| compound | space group | functional | remark | result | measured |
|---|---|---|---|---|---|
| monoclinic LiSbSe$_{2}$ | P2$_{1}$/m | DFT-PBE | doubtful | Hill-averaged shear modulus G$_{H}$ 15.73 GPa; Hill Young's modulus E$_{H}$ 38.76 GPa; Hill-averaged Poisson ratio 0.232; longitudinal sound speed in the polycrystalline material 3.064 km/s; shear sound speed (polycrystalline) 1.810 km/s; Debye temperature (elastic) 204.8 K | - |
| orthorhombic Zn$_{3}$CdTe$_{2}$Se$_{2}$ | Cmm2 | PET-OMAD-S (machine-learned potential) | - | Hill-averaged shear modulus G$_{H}$ 21.53 GPa; Hill Young's modulus E$_{H}$ 56.73 GPa; Γ-point frequency of the computational cell's topmost phonon branch 193.7 1/cm; ΔH$_{mix}$ relative to Zn$_{3}$CdTe$_{4}$ (P-43m) and Zn$_{3}$CdSe$_{4}$ (P-43m) 19.77 meV/atom; Hill-averaged Poisson ratio 0.318; longitudinal sound speed in the polycrystalline material 3.779 km/s | - |
| tetragonal Hg$_{2}$Ba$_{4}$CoCuO$_{8}$ | I4/mmm | PET-OMat-S (machine-learned potential) | - | Hill-averaged shear modulus G$_{H}$ 21.47 GPa; Hill Young's modulus E$_{H}$ 57.80 GPa; Γ-point frequency of the computational cell's topmost phonon branch 589.9 1/cm; ΔH$_{mix}$ relative to HgBa$_{2}$CuO$_{4}$ (P4/mmm) and HgBa$_{2}$CoO$_{4}$ (P4/mmm) 2.701 meV/atom | - |
| rhombohedral Ta$_{3}$Nb$_{3}$CP$_{5}$ | R32 | PET-OMat-S (machine-learned potential) | - | Hill-averaged shear modulus G$_{H}$ 18.28 GPa; Hill Young's modulus E$_{H}$ 52.63 GPa; Γ-point frequency of the computational cell's topmost phonon branch 656.1 1/cm | - |
| trigonal Ba$_{2}$SrZr$_{2}$SnO$_{9}$ | P3m1 | rigid-ion Morse (force field) | - | Hill-averaged shear modulus G$_{H}$ 97.09 GPa; Hill Young's modulus E$_{H}$ 244.7 GPa; Γ-point frequency of the computational cell's topmost phonon branch 913.7 1/cm; ΔH$_{mix}$ relative to Ba$_{2}$SrZr$_{3}$O$_{9}$ (P-3m1) and Ba$_{2}$SrSn$_{3}$O$_{9}$ (P-3m1) -0.245 meV/atom | - |
| orthorhombic PtPdSi$_{2}$ | Pmn2$_{1}$ | PET-OMAD-S (machine-learned potential) | - | Hill-averaged shear modulus G$_{H}$ 64.37 GPa; Hill Young's modulus E$_{H}$ 171.8 GPa; Hill-averaged Poisson ratio 0.334; longitudinal sound speed in the polycrystalline material 5.059 km/s; shear sound speed (polycrystalline) 2.524 km/s; Debye temperature (elastic) 344.2 K | - |
| monoclinic Ag$_{2}$CuSn | P2$_{1}$/m | PET-OMAD-S (machine-learned potential) | - | Hill-averaged shear modulus G$_{H}$ 27.59 GPa; Hill Young's modulus E$_{H}$ 75.82 GPa | - |
| monoclinic YScTa$_{2}$O$_{8}$ | P2 | MACE-MPA-0 (machine-learned potential) | - | Hill-averaged shear modulus G$_{H}$ 53.10 GPa; Hill Young's modulus E$_{H}$ 141.9 GPa; Hill-averaged Poisson ratio 0.337; longitudinal sound speed in the polycrystalline material 5.608 km/s; shear sound speed (polycrystalline) 2.784 km/s; Debye temperature (elastic) 399.8 K | - |
| trigonal Al$_{6}$CoNi$_{2}$ | P-31m | MEAM (force field) | - | Hill-averaged shear modulus G$_{H}$ 40.03 GPa; Hill Young's modulus E$_{H}$ 107.4 GPa; Γ-point frequency of the computational cell's topmost phonon branch 381.0 1/cm; ΔH$_{mix}$ relative to Al$_{2}$Ni (P-3m1) and Al$_{2}$Co (P-3m1) 21.52 meV/atom; Hill-averaged Poisson ratio 0.342; longitudinal sound speed in the polycrystalline material 6.153 km/s | - |
| monoclinic In$_{3}$PAs$_{2}$ | C2 | DFT (LDA) | - | Hill-averaged shear modulus G$_{H}$ 29.94 GPa; Hill Young's modulus E$_{H}$ 77.74 GPa; Hill-averaged Poisson ratio 0.298; calculated Vickers hardness (empirical relation) 4.521 GPa; longitudinal sound speed in the polycrystalline material 4.342 km/s; shear sound speed (polycrystalline) 2.328 km/s | - |
| CdSnO3 | C2/m | DFT-PBE | - | Hill-averaged shear modulus G$_{H}$ 19.92 GPa; Hill Young's modulus E$_{H}$ 54.12 GPa; Hill-averaged Poisson ratio 0.358; longitudinal sound speed in the polycrystalline material 3.751 km/s; shear sound speed (polycrystalline) 1.763 km/s | CdSnO3 (perovskite structure, Pnma): longitudinal speed of sound 6.33 km/s (polycrystal), transverse speed of sound 3.38 km/s (polycrystal) |
| tetragonal RuCoAl | I4mm | MACE-MPA-0 (machine-learned potential) | - | Hill-averaged shear modulus G$_{H}$ 79.49 GPa; Hill Young's modulus E$_{H}$ 203.3 GPa; elastic modulus C$_{11}$ 238.7 GPa; elastic modulus C$_{12}$ 80.30 GPa; elastic modulus C$_{13}$ 138.9 GPa; elastic modulus C$_{33}$ 188.2 GPa | - |
| monoclinic YSc$_{2}$In$_{2}$N$_{5}$ | C2/m | MACE-MPA-0 (machine-learned potential) | - | Hill-averaged shear modulus G$_{H}$ 100.9 GPa; Hill Young's modulus E$_{H}$ 250.4 GPa; Hill-averaged Poisson ratio 0.240; longitudinal sound speed in the polycrystalline material 6.873 km/s; shear sound speed (polycrystalline) 4.019 km/s; Debye temperature (elastic) 568.5 K | - |
| trigonal magnesium silicon arsenide | P3m1 | PET-OMat-S (machine-learned potential) | - | Hill-averaged shear modulus G$_{H}$ 16.25 GPa; Hill Young's modulus E$_{H}$ 43.88 GPa; elastic modulus C$_{11}$ 63.23 GPa; elastic modulus C$_{12}$ 44.63 GPa; elastic modulus C$_{13}$ 31.27 GPa; elastic modulus C$_{33}$ 102.2 GPa | - |
| cubic Si$_{3}$As$_{4}$ | P-43m | PET-OMAD-S (machine-learned potential) | - | Hill-averaged shear modulus G$_{H}$ 41.25 GPa; Hill Young's modulus E$_{H}$ 101.1 GPa; elastic modulus C$_{11}$ 100.2 GPa; elastic modulus C$_{12}$ 42.06 GPa; elastic modulus C$_{44}$ 52.12 GPa; Hill-averaged Poisson ratio 0.226 | - |
| tetragonal CsRb$_{2}$TaO$_{8}$ | I-42m | DFT (LDA) | - | Hill-averaged shear modulus G$_{H}$ 16.13 GPa; Hill Young's modulus E$_{H}$ 42.93 GPa; elastic modulus C$_{11}$ 90.32 GPa; elastic modulus C$_{12}$ 40.99 GPa; elastic modulus C$_{13}$ 17.51 GPa; elastic modulus C$_{33}$ 61.57 GPa | - |
| BiCrO3 | R32 | MACE-MPA-0 (machine-learned potential) | - | Hill-averaged shear modulus G$_{H}$ 40.45 GPa; Hill Young's modulus E$_{H}$ 111.0 GPa; elastic modulus C$_{11}$ 230.9 GPa; elastic modulus C$_{12}$ 142.9 GPa; elastic modulus C$_{13}$ 113.7 GPa; elastic modulus C$_{33}$ 154.8 GPa | - |
| rhombohedral In$_{3}$Al$_{2}$AsSb$_{4}$ | R3m | PET-OMat-S (machine-learned potential) | - | Hill-averaged shear modulus G$_{H}$ 21.35 GPa; Hill Young's modulus E$_{H}$ 54.84 GPa; elastic modulus C$_{11}$ 73.62 GPa; elastic modulus C$_{12}$ 28.87 GPa; elastic modulus C$_{13}$ 23.10 GPa; elastic modulus C$_{33}$ 84.06 GPa | - |
| rhombohedral Ti$_{4}$PdPt$_{3}$Sn$_{3}$Si | R3m | PET-OMAD-S (machine-learned potential) | - | Hill-averaged shear modulus G$_{H}$ 57.54 GPa; Hill Young's modulus E$_{H}$ 152.2 GPa; Γ-point frequency of the computational cell's topmost phonon branch 318.8 1/cm; ΔH$_{mix}$ relative to Ti$_{4}$PdPt$_{3}$Sn$_{4}$ (P-43m) and Ti$_{4}$PdPt$_{3}$Si$_{4}$ (P-43m) 10.79 meV/atom; Hill-averaged Poisson ratio 0.322; longitudinal sound speed in the polycrystalline material 4.829 km/s | - |
| Mg3Zn3Al4N8 | C2 | PET-OMAD-S+D3(BJ) (machine-learned potential) | - | Hill-averaged shear modulus G$_{H}$ 69.00 GPa; Hill Young's modulus E$_{H}$ 177.8 GPa; Γ-point frequency of the computational cell's topmost phonon branch 758.7 1/cm; Hill-averaged Poisson ratio 0.289; longitudinal sound speed in the polycrystalline material 7.464 km/s; shear sound speed (polycrystalline) 4.069 km/s | - |
| orthorhombic Pt$_{2}$GeSi | Pmn2$_{1}$ | PET-OMAD-S (machine-learned potential) | - | Hill-averaged shear modulus G$_{H}$ 59.35 GPa; Hill Young's modulus E$_{H}$ 159.9 GPa | - |
| L12 PtAu$_{3}$ | - | CHGNet 0.3.0 (machine-learned potential) | - | Hill-averaged shear modulus G$_{H}$ 10.83 GPa; Hill Young's modulus E$_{H}$ 31.78 GPa; ΔH$_{mix}$ from the Fm-3m end members Pt and Au 30.76 meV/atom; Hill-averaged Poisson ratio 0.467; longitudinal sound speed in the polycrystalline material 3.069 km/s; shear sound speed (polycrystalline) 0.761 km/s | - |
| rhombohedral Cd$_{2}$Al$_{4}$Se$_{7}$S | R3m | PET-MAD-S 1.6 (machine-learned potential) | - | Hill-averaged shear modulus G$_{H}$ 28.77 GPa; Hill Young's modulus E$_{H}$ 76.39 GPa; Γ-point frequency of the computational cell's topmost phonon branch 384.1 1/cm; ΔH$_{mix}$ relative to CdAl$_{2}$S$_{4}$ (I41/amd) and CdAl$_{2}$Se$_{4}$ (I41/amd) 5.962 meV/atom; Hill-averaged Poisson ratio 0.328; longitudinal sound speed in the polycrystalline material 4.807 km/s | - |
| Zr8SiCN6 | C2/m | PET-MAD-S 1.6 (machine-learned potential) | - | Hill-averaged shear modulus G$_{H}$ 121.7 GPa; Hill Young's modulus E$_{H}$ 304.1 GPa; Γ-point frequency of the computational cell's topmost phonon branch 609.9 1/cm; Hill-averaged Poisson ratio 0.249; longitudinal sound speed in the polycrystalline material 7.337 km/s; shear sound speed (polycrystalline) 4.240 km/s | - |